tetragonal BaPa2O6 (P4/mmm) by PBEsol, harmonic → lowest non-acoustic phonon frequency at Γ using the PBEsol functional (negative values denote imaginary modes) 73 cm-1, GGA-PBEsol frequency of the top Gamma-point phonon excluding the LO shift 728 cm-1, lowest cell-doubling zone-boundary phonon frequency from PBEsol (imaginary frequencies given as negative) 23 cm-1, PBEsol minimum phonon frequency ω_min (negative if imaginary, otherwise set to 0) 0 cm-1, highest phonon frequency calculated with PBEsol 808 cm-1, average phonon frequency (PBEsol) 256 cm-1
Na3TaTe4 (P-43m) by HSE06 → calculated VBM–CBM gap 2.66 eV
RbCu2F6 (I41/amd) by r2SCAN+rVV10 → density 4.24 g/cm3, energy relative to competing phases -18 meV per atom, E_coh 3.74 eV atom⁻¹, total DOS at the Fermi energy 0.14 per eV per atom
monoclinic LiMnCrF6 (C2/c) by GGA-PBE → largest atomic magnetic moment 4.03 μB, saturation magnetization 0.70 T, FM stabilisation energy against the most favourable competing order 14 meV per magnetic atom; vs experiment: LiMnCrF6 (phase not stated): saturation moment per atom 0.456 μB (4.2 K)
trigonal Eu2PBr2 (P-3m1) by r2SCAN+U → E(trivalent) − E(divalent) 0.39 eV per ion, volume contraction on going from the divalent to the trivalent state 10.7 %
triclinic BiB2O3F3 (P1) by r²SCAN → cell volume per atom 11.6 Å3/atom
monoclinic Mg2FeO4 (C2/c) by r2SCAN+U → ΔHf -2.31 eV atom⁻¹
KNiO2 (P41212) by r²SCAN → largest atomic magnetic moment 1.64 μB, saturation magnetization 0.00 T, FM stabilisation energy against the most favourable competing order -232 meV per magnetic atom
orthorhombic Na2Mg3Pb2 (Ibam) by r²SCAN → density 4.90 g/cm3, energy relative to competing phases -9 meV per atom, E_coh 2.07 eV atom⁻¹, total DOS at the Fermi energy 0.012 per eV per atom
triclinic Ba2EuI4Br2 (P-1) by GGA-PBE → ΔHf -1.88 eV atom⁻¹
CaMgZrO4 (Pmc21) by r²SCAN → density 4.46 g/cm3, energy relative to competing phases 80 meV per atom, E_coh 6.32 eV atom⁻¹
monoclinic Li7Sn3 (P21/m) by GGA-PBE → magnetization M 0.00 Bohr magnetons per atom